Simulation summary

| formula | symmetry | system | functional | N(E) within ~0.4 eV of EF [states/eV per atom] |
|---|---|---|---|---|
| SrRhAl4Si2 | P4/mmm | - | r²SCAN | 0.218 |
| orthorhombic Y2IrNiAl | Imm2, orthorhombic | - | OFR2 | 0.739 |
| tetragonal Ca2Au3InGa4 | P-4m2, tetragonal | Zn replacing In, substituted fraction x = 1/4 | GGA-PBEsol | 0.395 |
| monoclinic ZrTiIr | C2/m, monoclinic | Y replacing Zr, substituted fraction x = 1/12 | r2SCAN+SOC | 0.738 |